Computed values

[LAK on r2SCAN geometries] Ga-Zn-O in the amorphous phase (Ga:Zn at. ratio 2:1), O atom (of a hydroxyl; neighbours Ga at 1.88 Å (which has 4 O), Ga at 1.93 Å (5 O); H at 0.973 Å; 0.97 Å from the defect) at interstitial H (charge +1; as a hydroxyl; nearest metals Ga at 2.5 Å, Ga at 2.6 Å, Ga at 2.7 Å, Zn at 2.9 Å and Ga at 2.9 Å) (remark: such values missed their lab check; a learned potential made the glass; includes a lasting rearrangement of the glass; the sign means little, as η is near 1): C_Q(¹⁷O) = 7.22 MHz, asymmetry parameter η of the electric field gradient tensor = 0.91
[rev-vdW-DF2] HCOO adsorbate on Ir(211) precovered with acetylacetonate (acac) at an areal density of 1.6 nm⁻², 1.82 nm² cell, acac: acetylacetonate (remark: the layer rearranges into a lower form than its reference; the search may have missed a lower arrangement of the layer): minimum adsorbate–surface O–Ir distance = 2.08 Å, intramolecular O–C bond length of the adsorbed species = 1.27 Å, intramolecular C–H bond length of the adsorbed species = 1.10 Å
[r2SCAN+rVV10] amorphous MgSiO3, reaction Mg-O + H2 → Mg-H + H-O of one molecule with one Mg-O bond, at one 2.21 Å bond picked as typical, with the attacked Mg bonded to 5 O, and the leaving O to 2 Si and 1 Mg at angles of 90° and 120° to the bond, with the molecule beside it, before it reacts (remark: a learned potential made the glass; other bonds change too): d(Mg–O) between the attacked and leaving atoms = 2.56 Å, interatomic distance from the attacked Mg center to the attacking H of the reacting molecule = 3.53 Å, distance between the attacking H of the molecule and the transferred H = 0.75 Å, separation between the departing oxygen and the hydrogen being transferred = 5.19 Å
[RPBE-D3//r2SCAN+rVV10] PH3 adsorbed on GaAs(110) with one OH on each top Ga and one H on each top As, not dissociated, surface concentration 0.74E14 cm-2 (remark: not checked against measurements; the surface is metastable, as it has a lower form): adsorption energy E_ads (negative = exothermic) = -0.28 eV
[RPBE on rescaled PBEsol geometries] copper (space group Fm-3m), atomic B adsorbate on the (111)-oriented surface, stepped (557) face without reconstruction, close-packed A ledges with square microfacets, 12.4 Å terrace width, one B adatom per 7.6 Å of ledge, occupying an fcc hollow midway between ledges and binding 3 terrace Cu atoms (remark: not checked against measurements): energy relative to the most stable terrace site = 0.04 eV
[DFT (LDA)] t-phase ZrO2 (space group P42/nmc) with 6.25 cation% Al and 6.25 cation% Ta, epitaxially strained to the (001) plane of the polar phase at 0% biaxial strain, in its own lowest-energy orientation, single Zr28Al2Ta2O64 SQS (remark: the same calculation in r2SCAN+rVV10 missed its lab check): energy relative to the polar orthorhombic Pca2_1 film = 2.8 meV per formula unit
[harmonic transition-state theory on rev-vdW-DF2] reaction Co(iPr-amd)2* → Co(CH3CH(CH3)NC(CH3)NC(CH3)CH3)(iPr-amd)* + H* on Co/Si-terminated CoSi(100) precovered with 1.9 N(CH3)2 per nm², 1.56 nm² cell, iPr-amd: N,N'-diisopropylacetamidinate (remark: this method missed its lab check on clean surfaces' barriers; the barrier may be far too high, as the path may not begin at the reactant's lowest pose; may be too fast, as any rise to the separated fragments isn't counted): log10 γ (reaction probability per gas-phase collision with the surface, no blocking by the layer, 300 °C) = -3.9
[rev-vdW-DF2] activated complex for nitrogen diffusion into the silicon-terminated (011) face of PtSi, b < a < c setting, 1.3 N/nm², between the best surface site and the best site within 2.37 Å of the surface (remark: the saddle leads to a state with a displaced host atom): vertical offset of N above the highest atoms of the clean substrate = -1.39 Å, shortest d(N–Si) = 1.70 Å, AIM atomic charge q_N = -1.77 e
[RPBE//r2SCAN+rVV10] bare Ge(100) with asymmetric dimers in a p(2×2) arrangement, reaction AlMe3 → AlMe2* + Me* (dissociative adsorption), 1.28 nm² surface cell (remark: not checked against measurements): reaction energy from separated reactants to product = -0.89 eV, reaction energy relative to the separated reactants, product at the best site found = -0.87 eV
[G0W0@ωB97X-D3(BJ)//ωB97X-D3(BJ)] gaseous ZnMe2(OMe2), name: (dimethyl ether)dimethylzinc (remark: not checked against measurements): BE of occupied level 2 (levels counted from the highest, degeneracies grouped) = 10.3 eV, BE of occupied level 3 (levels counted from the highest, degeneracies grouped) = 11.0 eV, BE of occupied level 4 (levels counted from the highest, degeneracies grouped) = 12.8 eV, BE of occupied level 5 (levels counted from the highest, degeneracies grouped) = 13.1 eV, BE of occupied level 6 (levels counted from the highest, degeneracies grouped) = 13.1 eV, BE of occupied level 7 (levels counted from the highest, degeneracies grouped) = 14.2 eV
[r2SCAN+rVV10//rev-vdW-DF2] *Hf(CH3)2 + *H → *Hf(CH3) + *CH4 over Si-terminated HfSi(210) (cell axes b < c < a) (remark: this method puts whole depositions too far uphill): ΔrE for separately adsorbed species = 0.56 eV
[HSE06 + transition-state theory with a kT/h prefactor] N vacancy near the interface of Si3N4 on polar Al0.25Ga0.75N surfaces, 5.3 Å into the amorphous Si3N4 from interface 2, the N face, (000-1), of Al0.25Ga0.75N against Si3N4, total charge +2, reaction: H in the N vacancy → the vacancy + H on a nearby anion (remark: one path at one site in one model; a route with other bond changes is lower; the products have a lower arrangement; not checked against measurements): log10(k_rev/s⁻¹) with zero-point energy correction at 125 °C = -2.4, log10(k_rev/s⁻¹) with zero-point energy correction at 400 °C = 4.1
[r2SCAN on HSE06 geometries] cubic boron nitride, chromium incorporated on the boron sublattice (Cr_B), charge -2, spin 5/2, about Td symmetry, nucleus: Cr with 4 N at 1.88 Å, part of the defect and with the most spin (remark: transition-metal guests' couplings missed their lab check; the orbital term is left out, and may be large; in a test radical the isotropic part was over 25% off the all-electron value): A_iso(⁵³Cr) = 9.21 MHz, b(⁵³Cr) (hyperfine convention A∥ = a_iso + 2b) = 0.00 MHz
[ωB97M-V//ωB97X-D3(BJ)] hmds⁻ + GaCl2 channel of dissociative electron attachment to gaseous GaCl2(hmds), hmds: bis(trimethylsilyl)amido (remark: not checked against measurements): 0 K thermochemical threshold energy = 1.34 eV
[r2SCAN with a full core hole] non-crystalline In–Ga–Zn oxide with [In]:[Ga]:[Zn] = 2:3:1, O atom (neighbours Ga at 1.88 Å (which has 4 O), Zn at 1.94 Å (4 O), In at 2.33 Å (5 O); 1.53 Å from the defect) at an O vacancy (charge +2; the missing O was bonded to 2 In, 1 Ga and 1 Zn; nearest metals Ga at 1.7 Å, Zn at 2.1 Å, In at 2.4 Å, In at 2.5 Å and In at 3.5 Å), 1 eV smearing, energy calibration from the experimental ZnO peak position (remark: not checked against measurements; a learned potential made the glass; includes a lasting rearrangement of the glass): O K-edge peak absorption cross section (single peak) = 1.26 Mb
[RPBE//r2SCAN+rVV10] amorphous Si3N4 with 4.3 NH2 and 4.3 NH per nm², etch step (*N)SiF3 + HCl(g) → *NH + SiClF3(g) (HCl breaking the last Si-N back bond; once the site has reacted with 2 HF), at the Si that starts bonded to F at 1.58, F at 1.58, F at 1.58 and N at 1.67 Å, whose 1.67 Å bond breaks, 1.16 nm² cell (remark: r2SCAN+rVV10 missed its lab check on barriers; a higher saddle may lie on the way; a proton is already shared or passed in the adsorbed state; its edge-sharing tetrahedra may be unusually reactive; one patch of a glass that a learned potential made; one site of one small amorphous model; the surface is metastable, as it has a lower form): energy barrier from the adsorbed reactants to the transition state = 1.41 eV, largest forward energy span between any two states of the reaction profile, including desorption = 1.41 eV